Computed values

AuBCa2 (R3m)
functional: DFT (PBEsol)
phonon-limited in-plane resistivity ρab at 300 K: 22.71 μΩ-cm
e-ph resistivity at 300 K (I ∥ c): 64.61 μΩ-cm
e-ph coupling constant: 0.399
electron mean free path at 300 K: 6.383 nm

TaW6 (R-3m)
functional: DFT (r2SCAN)
phonon-limited in-plane resistivity ρab at 300 K: 4.912 μΩ-cm
e-ph resistivity at 300 K (I ∥ c): 4.867 μΩ-cm
e-ph coupling constant: 0.190
electron mean free path at 300 K: 23.82 nm